Calculated properties

We ran DFT (r2SCAN) on neutral Va(H) (site 2 of 2) in Sc₂H₂ClBr₃ (P3m1, no. 156) (supercell of 32 atoms) and found that its cell spin magnetic moment is 1 μ_B and its largest atomic spin magnetic moment is 0.150 μ_B.

When Re(Y) in wakefieldite (VYO₄) (substituted fraction x = 1/8) is calculated with rev-vdW-DF2+U, the cell spin magnetic moment is 3.998 μ_B and the largest atomic spin magnetic moment is 2.205 μ_B.

When Mn(Cu) in stannite SnHgCu₂Te₄ (substituted fraction x = 1/8) is calculated with HSE12, the cell spin magnetic moment is 4.001 μ_B and the largest atomic spin magnetic moment is 4.459 μ_B.

We ran DFT (r2SCAN) on neutral Pb(Cr) in Cr₂PbK₂O₈ (R-3m, no. 166) (supercell of 26 atoms) and found that its cell spin magnetic moment is 2 μ_B and its largest atomic spin magnetic moment is 0.454 μ_B.

When La(Ba) (14-fold site) in BiAu₂Ba₅ (Fmmm, no. 69) (substituted fraction x = 1/20) is calculated with DFT (r2SCAN) (remark: doubtful: the moment doesn't fit the electron count, so bands are partly filled on this k-mesh), the cell spin magnetic moment is 0.544 μ_B and the largest atomic spin magnetic moment is 0.083 μ_B.

We ran vdW-DF-cx on neutral Va(Ba) in AlBa₃N₃ (P6₃/m, no. 176) (supercell of 42 atoms) (remark: doubtful: the moment doesn't fit the electron count, so bands are partly filled on this k-mesh) and found that its cell spin magnetic moment is 1.499 μ_B and its largest atomic spin magnetic moment is 0.376 μ_B.

We ran DFT (r2SCAN) on Li(Ni) in cubic NiRbF₃ (substituted fraction x = 1/6) (remark: doubtful: the moment doesn't fit the electron count, so bands are partly filled on this k-mesh) and found that its cell spin magnetic moment is 2.835 μ_B and its largest atomic spin magnetic moment is 2.045 μ_B.

When Sn(Ga) (site 1 of 2) in Ga₂MnS₄ (I-4, no. 82) (substituted fraction x = 1/10) is calculated with DFT-LDA, the cell spin magnetic moment is 24 μ_B and the largest atomic spin magnetic moment is 4.077 μ_B.

When P substituting for Se (site 1 of 2) in epsilon-InSe (P-6m2) (1 in 16) is calculated with r2SCAN+D3(BJ) (remark: doubtful: the moment doesn't fit the electron count, so bands are partly filled on this k-mesh), the cell spin magnetic moment is 0.538 μ_B and the largest atomic spin magnetic moment is 0.078 μ_B.

We ran HSEsol on neutral Sc(Pb) in Pb₂RuScO₆ (P2₁/c, no. 14) (supercell of 40 atoms) (remark: not the ground state) and found that its cell spin magnetic moment is 11 μ_B and its largest atomic spin magnetic moment is 1.648 μ_B.

We ran DFT (r2SCAN) on Cu substituting for Si in zinc-blende SiGe (F-43m) (1 in 27) (remark: doubtful) and found that its cell spin magnetic moment is 0.249 μ_B and its largest atomic spin magnetic moment is 0.029 μ_B.

We ran DFT (r2SCAN) on neutral Va(Sr) in CdPbSrO₂Cl₂ (Cm, no. 8) (supercell of 28 atoms) and found that its cell spin magnetic moment is 2 μ_B and its largest atomic spin magnetic moment is 0.367 μ_B.